{"compound": "schafarzikite-type zinc antimonite", "method": "a calculation of effective masses (r2SCAN on HSE06's structure, without spin-orbit coupling)", "distance from the electrons' edge to the other spin's [eV]": 0.00, "electrons' distance to the next band at their edge [eV]": 0.17, "holes' least distance to the next band, among the states near their edge [eV]": 0.00, "hole mass in the lightest direction [mₑ]": 1.48, "hole mass in the heaviest direction [mₑ]": 1.77, "distance from the holes' edge to the other spin's [eV]": 0.00}
{"compound": "rhombohedral Sc₂AsP", "space_group": "R-3m", "system": "(10-14) face", "method": "RPBE", "adsorption energy of whole H2O in RPBE [eV]": -0.48}
{"compound": "monoclinic platinum telluride PtTe₈", "space_group": "C2/m", "method": "r2SCAN+rVV10", "net moment [μB/atom]": 0.00}
{"compound": "Mg2Sn5Te8", "space_group": "P-3m1", "system": "(01-15) surface", "method": "PBEsol", "surface energy [J/m2]": 0.20}
{"compound": "CoNiZn", "space_group": "P-3m1", "method": "r2SCAN", "volume [Å³/atom]": 11.5}
{"compound": "monoclinic Ca₄Ag₄Bi₄Ge₄(OH)₃Se₁₄Cl", "space_group": "P2₁/m", "method": "r2SCAN+rVV10", "volume [Å³/atom]": 21.8}
{"compound": "triclinic TeSO₅", "space_group": "P-1", "method": "r2SCAN+D4", "exfoliation energy [meV/Å²]": 33.9}
{"compound": "triclinic Zn₂Mn₆Sb₁₆O₃₃", "space_group": "P1", "method": "r2SCAN+U", "net moment [μB/atom]": 0.00}
{"compound": "monoclinic NaCa₅Cu₆P₅Te", "space_group": "Cm", "method": "r2SCANh", "computed band gap [eV]": 0.72}
{"compound": "tetragonal V₃FePt₂ intermetallic", "space_group": "P4/mmm", "method": "r2SCAN", "net moment [μB/atom]": 0.00}
{"compound": "tetragonal copper gallium chloride CuGaCl₄", "space_group": "I-4", "method": "HSE06", "net moment [μB/atom]": 0.00}
{"compound": "tetragonal Nd₂Ni₂In intermetallic", "space_group": "P4/mbm", "system": "(211) face, spin-unpolarized", "method": "r2SCAN", "surface energy [J/m2]": 1.09}
{"compound": "triclinic Na₂Cu(SO₄)₂", "space_group": "P-1", "method": "r2SCAN+U+rVV10", "shear modulus [GPa]": 17, "Young's modulus [GPa]": 43}
{"compound": "triclinic CuSc₂₃Se₂₄S₂₄", "space_group": "P1", "method": "r2SCAN", "energy above competing phases [meV/atom]": 87}
{"compound": "orthorhombic cesium titanium oxide Cs₂Ti₅O₁₀", "space_group": "Cmcm", "method": "r2SCAN", "remark": "the magnetic order is undecided", "largest atomic moment [μB]": 0.36, "magnetisation [T]": 0.08, "size of the spin polarisation at Fermi level [%]": 100, "lead of parallel spins over the best other order [meV per magnetic atom]": 0.0}
{"compound": "monoclinic lithium thallium protactinium fluoride LiTl₁₁Pa₄F₃₂", "space_group": "Cm", "method": "PBE0", "energy of formation [eV/atom]": -3.02}
{"compound": "orthorhombic iron aluminum boride Fe₇AlB₆", "space_group": "Pmma", "system": "element: Al", "method": "r2SCAN", "field gradient Vzz at Al [10²¹ V/m²]": -1.25, "asymmetry η of the gradient at Al": 0.37, "quadrupole coupling of ²⁷Al [MHz]": 4.42, "frequency of ²⁷Al's highest NQR line [MHz]": 1.29}
{"compound": "tetragonal magnesium indium aluminum sulfide MgInAlS₄", "space_group": "P4₁22", "method": "r2SCAN+rVV10", "density [g/cm³]": 3.43, "energy above competing phases [meV/atom]": 15, "cohesive energy [eV/atom]": 4.14}
{"compound": "Sr2Ir3O8", "space_group": "C2/m", "method": "r2SCAN+rVV10", "bulk modulus [GPa]": 133}
{"compound": "rhombohedral Ni₂Pd₅Al₈ intermetallic", "space_group": "R-3m", "method": "r2SCAN", "net moment [μB/atom]": 0.00}
{"compound": "monoclinic Ca₄H₅(NH)(NH₂)", "space_group": "Cm", "method": "G₀W₀@r2SCAN", "computed excess of the least direct gap over the band gap by G0W0, before the exciton [eV]": 0.93}
{"compound": "Sc6Hf4C8Sb", "space_group": "P2/m", "method": "r2SCAN", "energy of formation [eV/atom]": -0.86}
{"compound": "rhombohedral MgBeSiO₄", "space_group": "R3", "system": "spin-unpolarized", "method": "r2SCAN", "density [g/cm³]": 2.85, "cohesive energy [eV/atom]": 6.10}
{"compound": "orthorhombic vanadyl molybdate", "space_group": "Pnma", "system": "helium interstitial", "method": "r2SCAN", "binding energy of one added He atom [eV]": -0.34, "volume that one added He atom takes up [Å³]": 5.7, "change of the cell's net moment with one He atom added [μB]": 0.00}